First-principles data

UTiF₆ [Immm, #71] was studied in r2SCAN+U, where its m_e* along a equals 2.4 m_0, its electron effective mass m_e* along the b direction equals 2.5 m_0 and its effective mass of electrons along the crystallographic c axis equals 12 m_0. Within DFT-r2SCAN, MgRh4In3 [I4/mmm] is found to have a real part of the dielectric function at 633 nm of 0.10 and an imaginary part of the dielectric constant at a wavelength of 633 nm of 20. Within r2SCAN shifted to the HSE06 gap, Mg₃HfTi₂N₆ [C2/m, #12] is found to have a theoretical excess of the optical onset over the energy gap of 1.24 eV, a photon energy at which the direct absorption coefficient reaches 10 μm⁻¹ of 2.98 eV, an α at 589 nm (direct transitions only) of 0.00 per μm and a maximum theoretical PV efficiency for a 0.5-micrometer-thick absorber (direct absorption only) of 4.5 %. Within DFT-r2SCAN, Mg3Cu2Ga [Fd-3m] is found to have an ω_p of 3.11 eV, a Fermi velocity v_F (rms) of 5.54 ×10⁵ m/s and a ρλ of 32.5 ×10⁻¹⁶ Ω m². SrCu2(SeO3)2Cl2 [P21] was studied in r2SCAN+U, where its average atomic basin volume of strontium from Bader analysis equals 17.4 Å^3, its average atomic basin volume of copper from Bader analysis equals 10.6 Å^3, its average atomic basin volume of selenium from Bader analysis equals 15.0 Å^3, its average atomic basin volume of chlorine from Bader analysis equals 28.4 Å^3 and its average atomic basin volume of oxygen from Bader analysis equals 13.8 Å^3. Within DFT-HSE06, KAg2CrCl6 [R3] is found to have a theoretical band gap of 2.96 eV. Rb2NiO2 [I4/mmm] was studied in r2SCAN+U, where its rubidium electric field gradient (V_zz) equals 3.89 ×10²¹ V/m², its η_Q(Rb) equals 0.00, its size of the Rb NMR quadrupolar coupling C_Q equals 12.6 MHz, its highest Rb NQR frequency equals 6.28 MHz, its nickel electric field gradient (V_zz) equals 0.61 ×10²¹ V/m² and its η_Q(Ni) equals 0.00. Within r2SCAN+rVV10, Ba₂LaSe₃ [P3̄m1, #164] is found to have a Ba 5d partial density of states at the Fermi level per eV per Ba atom of 0.29, a La 5d partial density of states at the Fermi level per eV per La atom of 0.92, a La 4f partial density of states at the Fermi level per eV per La atom of 0.15 and a Se 4p partial density of states at the Fermi level per eV per Se atom of 0.038. PbGa₂NpCl₈ [P2/m, #10] was studied in r2SCAN+rVV10, where its cell volume per atom equals 30.6 Å3/atom. Within r2SCAN+rVV10, LaIn₂Bi [P4/mmm, #123] is found to have a shear modulus of elasticity of 24.3 GPa, a Young's modulus E of 63.6 GPa, a negative ratio of transverse to axial strain of 0.31, a ρ_calc of 8.52 g/cm3, an inverse volume compressibility of 55.4 GPa and a universal anisotropy of 0.47. Within DFT-r2SCAN, LaCo6Si6 [P6/mmm] is found to have a heat of formation of -0.29 eV per atom. Within DFT-HSE06, BaCrCoP₂ [I4̄m2, #119] is found to have a theoretical band gap of 0.00 eV. Within r2SCAN+rVV10, PtBr₂ [P2₁/c, #14] is found to have a mean net atomic charge of Pt from Bader analysis of 0.34 e and a mean net atomic charge of Br from Bader analysis of -0.17 e. Mn₃Ti₃Sn₂O₁₆ [Cm, #8] was studied in r2SCAN+U shifted to the HSE06 gap, where its photon energy at which the direct absorption coefficient reaches 1 μm⁻¹ equals 3.58 eV, its theoretical excess of the optical onset over the energy gap equals 0.22 eV, its photon energy at which the direct absorption coefficient reaches 10 μm⁻¹ equals 4.03 eV, its α at 589 nm (direct transitions only) equals 0.00 per μm and its maximum theoretical PV efficiency for a 0.5-micrometer-thick absorber (direct absorption only) equals 1.0 %. Ba(N₃)₂ [P2₁/m, #11] was studied in DFT-r2SCAN, where its bulk elastic modulus equals 39 GPa. As measured, it has a bulk modulus of 42 GPa. SrAu₄Sn [F4̄3m, #216] was studied in DFT-r2SCAN, where its DOS(E_F) (with SOC) equals 0.23 per eV per atom.